When a w-Al0.86B0.14N(0001) capacitor (Mo(111) electrodes, shorted, V = 0) (8 cation planes thick, ordered alloy with zigzag chains of the rarer cation, bcc Mo strained to fit the film, abrupt single-domain model, planes counted from the interface that the polarization points away from) is calculated with r2SCAN+rVV10 (remark: not checked against measurements), the N(EF) in cation plane 7 is 0.0051 per eV per cation and the N(EF) in cation plane 8 is 0.037 per eV per cation.
When a pair made of a Ga substitutional on Si and an O substitutional on C (GaSi–OC) in 4H-silicon carbide (4H polytype, charge 0, spin 1/2, on the hexagonal site of Si and the quasi-cubic site of C, about C1 symmetry, nucleus: O with 2 Si at 1.76 Å and 1 Ga at 2.15 Å, part of the defect, 2.45 Å from the atom with the most spin) is calculated with r2SCAN on HSE06 geometries, the spin density integrated over the atom's Voronoi cell is 0.098 electrons.
We ran r2SCAN with half a core hole on an O atom (neighbours Ga at 1.83 Å (which has 4 O), Ga at 1.84 Å (5 O), Zn at 2.03 Å (5 O)) in amorphous Ga-Zn oxide (Ga:Zn = 5:1) (defect-free, quenched sample 4, rearranged to a lower form, 1 eV broadening, energy scale calibrated to ZnO's measured peak) (remark: such values missed their lab check; a learned potential made the glass) and found that its E_onset (O K-edge, σ = 0.25 Mb) is 532.81 eV, its center of gravity of the O K-edge absorption from 528 to 548 eV is 539.12 eV, its O K-edge NEXAFS peak position (1st of 3) is 534.6 eV, its hν at the 2nd of 3 O K-edge absorption maxima is 536.7 eV and its photon energy at the 3rd of 3 O K-edge absorption maxima is 540.2 eV.
We ran HSE06 on a pair made of an O substitutional on N and a Zr substitutional on Al (ON–ZrAl) in w-aluminum nitride (charge +1, spin 1/2, about Cs symmetry, nucleus: Al with 4 N at 1.88 to 1.90 Å, 3.28 Å from the atom with the most spin, mean of 2 alike) and found that its ²⁷Al nuclear quadrupole coupling constant (NQCC) is -1.35 MHz, its quadrupolar asymmetry parameter ηQ is 0.88, its spin density integrated over the atom's Voronoi cell is 0.007 electrons, its PAW-sphere p spin population of the atom is 0.001 electrons and its d contribution to the site's PAW-sphere spin magnetisation is 0.001 electrons.